Computed values

Task: estimate the DFT (r2SCAN) result for an O atom (bonded to 4 Zn at 1.93 to 2.07 Å) (the higher in coupling of 2 such) in amorphous In-Zn oxide (In:Zn = 1:3) (defect-free, quenched sample 5) (remark: such values missed their lab check; a learned potential made the glass).
Answer: electric quadrupole coupling constant C_Q of the O-17 nucleus 1.97 MHz and quadrupolar asymmetry 0.86

Task: estimate the RPBE//rev-vdW-DF2 result for CH$_{3}$CH$_{2}$O(ads) on O-precovered Ru(0001) with an O areal density of 9.8 × 10^14 cm⁻² (supercell area of 1.02 nm²) (remark: the same calculation in rev-vdW-DF2 missed its lab check on clean surfaces).
Answer: ΔE$_{f}$ (vs. CH$_{4}$(g), H$_{2}$O(g), H$_{2}$(g)) 2.32 eV and change in adsorption energy relative to the clean surface (positive = weaker binding) 0.48 eV

Q: What does HSE06 ΔSCF give for an O atom (bonded to 2 Si at 1.63 to 1.64 Å with an angle of 143°; 4.3 Å from the defect's centre; 0.6 Å into the amorphous SiO2 from the Si0.75Ge0.25/SiO2 interface at the channel's upper face) at a Si vacancy with added H (charge 0; spin moment 1 μB; 2.7 Å into the Si0.75Ge0.25 from the Si0.75Ge0.25/SiO2 interface at the channel's upper face) in a stack of HfO$_{2}$/SiO$_{2}$ on (001) Si$_{0.75}$Ge$_{0.25}$ coherently strained to silicon (remark: atoms' shifts narrowly missed their lab check; one small model of the interface; the alloy is an ordered stand-in; the mean of any spin-split line)?
A: The O 1s chemical shift relative to the same atom in the absence of the defect is 0.01 eV.

Task: estimate the HSE06 on r²SCAN geometries result for an O atom (bonded to 2 In and 1 Ga; 3.21 Å from the defect) at an O vacancy with one H 2.3 Å away (charge -1; as H on metal; the missing O was bonded to 3 In; the metals nearest to the vacant site are In at 1.5 Å, In at 1.9 Å, In at 2.3 Å, In at 3.1 Å and In at 3.5 Å) in amorphous In-Ga-Zn oxide (In:Ga:Zn = 10:1:1) (remark: such values missed their lab check; a learned potential made the glass; it may ionize in a larger cell; metals trap two of the electrons, and in HSE06 such forms are almost never as stable as charge +1).
Answer: electric quadrupole coupling constant C_Q of the O-17 nucleus 4.84 MHz

Q: What does DD-PBE0 on HSE06 geometries give for gallium-site rhenium (Re$_{Ga}$) in hexagonal GaN (charge +3, spin 1/2, about Cs symmetry, nucleus: Ga with 4 N at 1.91 to 2.09 Å, 3.29 Å from the atom with the most spin)?
A: The ⁶⁹Ga quadrupolar coupling constant C$_{Q}$ is 48.7 MHz and the net spin within the atom's Voronoi cell is 0.002 electrons.

Q: What does hybrid DFT (HSE06) give for the scandium-fluorine pair (Sc$_{Si}$–F$_{i}$) in 4H-CSi (P6$_{3}$mc) (4H polytype, charge -1, spin 1/2, on the quasi-cubic site of Si, about C1 symmetry, nucleus: Sc with 1 F at 2.11 Å and 4 C at 2.11 to 2.26 Å, part of the defect, 2.26 Å from the atom with the most spin) (remark: transition-metal guests' couplings missed their lab check; this charge is never the stable one)?
A: The a$_{iso}$(⁴⁵Sc) is 51.9 MHz and the axial anisotropic part b of the scandium-45 hyperfine tensor (A∥ = a + 2b) is 27.9 MHz.

Q: What does r²SCAN ΔSCF give for a Zn atom (neighbours O at 1.90, 1.94, 1.98 and 2.11 Å; nearest metal Zn at 2.92 Å; 2.33 Å from the defect) at interstitial H (charge +1; as a hydroxyl; nearest metals Zn at 2.3 Å, Zn at 2.4 Å, Zn at 2.4 Å, Ga at 2.6 Å and Zn at 3.1 Å) in a-GaZnO (Ga:Zn = 1:5) (remark: not checked against measurements; a learned potential made the glass; includes a lasting rearrangement of the glass; without the cell's charged background, about 0.2 eV higher per unit of positive charge)?
A: The ΔE$_{B}$(Zn 2p) with respect to the pristine-film Zn average is -0.05 eV.

Task: estimate the DFT (r2SCAN) result for N diffusion along the symmetrical [1$\bar{1}$0] tilt boundary (Σ = 3, (111) boundary plane) in body-centred cubic Mo (remark: this method missed its lab check).
Answer: energy barrier for interstitial nitrogen migration parallel to [1$\bar{1}$0] 1.89 eV and energy barrier for interstitial nitrogen migration parallel to [11$\bar{2}$] 1.93 eV

Task: estimate the HSE06 band edges on the r²SCAN+rVV10 line-up result for a shorted MIM capacitor with a wurtzite Al$_{0.67}$Sc$_{0.33}$N(0001) dielectric and Pt(111) electrodes (8 cation planes, ordered alloy with zigzag chains of the minority cation, fcc Pt strained to the film, abrupt single-domain model, first metal plane of the top electrode replaced by Mo, polarization pointing toward the top interface) (remark: this method missed its lab check; an electrode reconstructed).
Answer: Φ$_{n}$ (P pointing away from the interface) 2.14 eV, electron barrier height for polarization directed toward the interface 1.83 eV, hole barrier Φ$_{h}$ at the interface with negative bound polarization charge 2.00 eV and hole Schottky barrier height with polarization pointing toward the interface 2.31 eV

Q: What does r²SCAN ΔSCF on r²SCAN+rVV10 geometries give for an O atom (bonded to C, and to Si of the surface; one of 2 alike) of intact adsorbed CoCp(CO)2 on bare (0001) face of beta-Si$_{3}$N$_{4}$ (0.67 nm⁻² coverage) (remark: its lab check passed, but had no case like this; the surface is metastable, as it has a lower form)?
A: The O 1s BE (vs. E$_{vac}$ of the adsorbate-free surface, one-point calibration to experiment) is 537.94 eV.

Q: What does PBEsol ΔSCF on r²SCAN+rVV10 geometries give for a surface O atom (bonded to H and 2 La; accepting an H bond from O; level with the adsorbate-free surface's top heavy atom) beside the adsorbed product of the step O-H* + O-AlEt2* → (O)2AlEt* + C2H6 (earlier: AlEt3 monomer binds at O-H and loses Et as C2H6) on (0001) face of hexagonal-phase La$_{2}$O$_{3}$ after hydroxylation, with OH at an areal density of 10.0 nm⁻² (0.83 nm⁻² coverage) (remark: its lab check passed, but had no case like this; one of several forms of this termination; the surface is metastable, as it has a lower form; the product may have lower forms; a little less sure, as it converged slowly)?
A: The O 1s BE (vs. E$_{vac}$ of the adsorbate-free surface, one-point calibration to experiment) is 534.32 eV.

Task: estimate the DFT (r2SCAN) result for Ru on Ga's site in zinc-blende GaAs (F-43m) (in its lowest form at each charge).
Answer: (+1/0) CTL above the VBM 0.58 eV, shift per unit pressure of the (+1/0) defect level measured from the valence band edge, E$_{T}$ − E$_{V}$ -4 meV/GPa and pressure derivative of the (+1/0) level depth below the conduction-band minimum 114 meV/GPa

Task: estimate the rev-vdW-DF2//r²SCAN+rVV10 result for the ligand transfer F* + Al(C2H5)3 → C2H5* + AlF(C2H5)2, which hands C2H5 to a top Ga atom (originally bonded to 3 F and 2 O) on fluorinated β-Ga2O3(010), with 11.6 F per nm² (1.37 nm² cell) (remark: not checked against measurements; the surface is metastable, as it has a lower form).
Answer: ΔE$_{min}$ of the bound states found relative to the separated reactants -3.29 eV and energy of the separated products relative to the most strongly bound state found 1.85 eV

Task: estimate the r²SCAN+rVV10 result for antipolar orthorhombic (Pbca) ZrO2 with N on 3.12% of the anion sites and compensating vacancies on 1.56% of the O sites (clamped to the polar phase's (111) plane at 0% biaxial strain, in its own lowest orientation, Zr32O61N2 cell) (remark: not checked against measurements).
Answer: minimum pseudocubic lattice parameter 5.043 Å, intermediate pseudocubic lattice constant 5.112 Å and longest pseudocubic lattice parameter 5.259 Å

Task: estimate the harmonic transition-state theory on optB88-vdW//rev-vdW-DF2 result for the surface reaction CH$_{3}$CH$_{2}$I_ads → CH$_{2}$CH$_{2}$I_ads + H_ads on Rh(111) with 9.9 × 10¹⁴ cm⁻² of preadsorbed CO (supercell area of 1.01 nm²) (remark: the same calculation in rev-vdW-DF2 missed its lab check on clean surfaces' barriers).
Answer: 200 °C forward rate constant, log10(k/s⁻¹) -2.4, 300 °C forward rate constant, log10(k/s⁻¹) 0.1, 400 °C forward rate constant, log10(k/s⁻¹) 1.8, base-10 logarithm of the per-site reverse rate constant in s⁻¹ at 300 °C and unit coverages 8.8 and log10 of the reactive sticking coefficient at 300 °C, neglecting site blocking by the layer -9.1

Q: What does HSE06 on r²SCAN geometries give for an O atom (bonded to 1 In and 2 Ga; 3.21 Å from the defect) at an O vacancy holding one H (charge -1; as H on metal; the missing O was bonded to 1 In and 2 Ga; nearest metals Ga at 1.6 Å, In at 1.7 Å, Ga at 2.1 Å, Ga at 3.2 Å and Ga at 3.8 Å) in a-InGaO (In:Ga = 1:2) (remark: such values missed their lab check; a learned potential made the glass; metals trap two of the electrons, and in HSE06 such forms are almost never as stable as charge +1)?
A: The electric quadrupole coupling constant C_Q of the O-17 nucleus is 4.88 MHz.